| crystal | system | theory | remark | +1/0 trap level above the GaN valence band edge [eV] |
|---|---|---|---|---|
| interstitial H near the interface of Al2O3 on GaN(0001) | 0.8 Å into the GaN from interface 2, the N face, (000-1), of GaN against Al2O3, bonded to 1 N at charge +1, bonded to 3 Al at charge -1 | HISS | one site in one model; one charge is only metastable; the H stays a proton, with its electrons on the stack's own atoms; the same calculation in HSE06 missed its lab check | 5.13 |